[r²SCANh] In13Ga14Sn2P27 (R3): net magnetic moment = 0.00 μB/atom